Simulation summary

compound, space group, case, theory, result
monoclinic tritin tetraoxide, P2_1/c, -, HSE06, "theoretical direct gap E_g,dir 2.778 eV"
trigonal Ge6SSe3Te2, P3m1, +1% (0001) biaxial strain, GGA-PBEsol, "theoretical direct gap E_g,dir 0.314 eV"
monoclinic ordered In0.6Al0.4P0.2Sb0.8, C2, "+3% biaxial strain in (001), no Poisson relaxation", GW (G0W0 from r2SCAN), "theoretical direct gap E_g,dir 0.705 eV"
6H-Ba3SrTa2O9, -, external pressure of 9 GPa, B3PW91, "theoretical direct gap E_g,dir 6.050 eV"
monoclinic KMgCuSe2, P2/c, fixed KMgCuS2 cell, DD-PBE0, "theoretical direct gap E_g,dir 3.308 eV"
monoclinic Sn3Se3S2Te, Cm, -, LDA, "theoretical direct gap E_g,dir 0.732 eV"
C10H8BrSb3O2, P21/m, -, HSE06+D3(BJ), "theoretical direct gap E_g,dir 0.867 eV; directionally averaged hole effective mass (harmonic mean) 0.666 m0"
rhombohedral Mg4Hg3Se3Te4, R3m, -, HSE06, "theoretical direct gap E_g,dir 0.931 eV"
rhombohedral CdGa4P4S, R3m, -, r²SCAN, "theoretical direct gap E_g,dir 1.914 eV"
rhombohedral Al4Ti3O12, R-3, -, r²SCAN, "theoretical direct gap E_g,dir 3.201 eV"
triclinic C4H20B4Cl2N2O6, P-1, -, evGW0@r2SCAN, "theoretical direct gap E_g,dir 7.523 eV"
trigonal BaB2O3F2, P31m, fixed PbB2O3F2 cell, rev-vdW-DF2, "theoretical direct gap E_g,dir 7.708 eV"